First-principles data

We ran ωB97X-D3(BJ) on gaseous B2H6⁻ (doublet, rearranged, anion of: diborane) (remark: the ion is at best metastable) and found that its Hirshfeld charge q(B) per atom is -0.13 e, its Hirshfeld charge q(H) per atom is -0.12 e, its Hirshfeld spin population per B atom is 0.39 and its Hirshfeld spin population per H atom is 0.04.